Simulation summary

At the r2SCAN with semicore states level, an O atom (bonded to 3 In at 2.02 to 2.12 Å) in amorphous InGaZnO4 of low density (5.53 g/cm³) (defect-free, quenched sample 8) (remark: such values missed their lab check; a learned potential made the glass) shows a quadrupole coupling C_Q of ¹⁷O of 5.18 MHz.